Computed values

PdPb2 (101) (space group #140) (4.5 Å film) was studied in DFT-LDA (remark: doubtful), where its DOS within ~0.2 eV of E_F equals 0.481 states/eV per atom.
Within optB86b-vdW, NaTiWO4 (space group #156) is found to have a DOS within ~0.2 eV of E_F of 0.442 states/eV per atom, a spin polarisation of the electronic states near the Fermi level of 40.04 % and a maximum site-projected spin moment of 0.565 μB.
Within r2SCAN meta-GGA, the (11-20) surface of PtHg2GaPb2 (space group R-3m) (7.1 Å film) (remark: doubtful) is found to have a DOS within ~0.2 eV of E_F of 0.356 states/eV per atom.
Within DFT (PBE), ordered Ta0.5Nb0.5As0.5P0.5 (space group #156) is found to have a DOS within ~0.2 eV of E_F of 0.193 states/eV per atom, a G_Hill of 112.4 GPa, a polycrystalline Young's modulus (Hill) of 278.9 GPa, an elastic stiffness constant C11 of 257.9 GPa, an elastic stiffness constant C12 of 101.9 GPa and an elastic stiffness constant C13 of 141.3 GPa.